We ran PBEsol on a titanium dopant on a tantalum site (Ti_{Ta}) (next to 6 Al and 6 Ta) in Ta-Al compound Ta2Al (No. 141) (1 out of 16) and found that its energy of substitution is -0.36 eV. When a titanium dopant on an indium site (Ti_{In}) in thallium copper indium chloride TlCu2InCl6 (No. 148) (1 out of 4) is calculated with HSE06 (remark: doubtful: it includes the strain energy of another functional's geometry), the energy of substitution is -2.46 eV. When a silicon dopant on a carbon site (Si_{C}) (next to 4 Ta and 2 W) in tantalum tungsten carbide Ta5WC6 (No. 12) (1 out of 18) is calculated with r2SCAN (remark: doubtful), the energy of substitution is 3.34 eV. We ran r2SCAN on a cobalt dopant on a nickel site (Co_{Ni}) (6-fold site) in La-Ni-Cu compound La3Ni7Cu2 (No. 12) (1 out of 21) and found that its energy of substitution is 0.72 eV.